Q: What does rev-vdW-DF2 with HSE06 band edges give for Ge on the Dy site in cubic Dy$_2$O$_3$ (at the 8a Wyckoff position, CN = 6 (O), d$_{avg}$ = 2.28 Å, Δμ$_i$ = 0 for all exchanged species, referenced to the pure elements) (remark: the guest's 4f shell is frozen; not checked against measurements)?
A: The energy of defect formation with the Fermi level at the gap centre is 5.49 eV and the stable charge state q at midgap E$_F$ is 1 e.

Q: What does r²SCAN with HSE06 band edges give for the N interstitial in anatase TiO$_2$ (space group I4$_1$/amd) (dopant-favourable growth limit, μ_N − μ_N(elemental) = -1.03 eV) (remark: a lower state may be missing; not checked against measurements)?
A: The energy of defect formation with the Fermi level at the gap centre is 3.82 eV.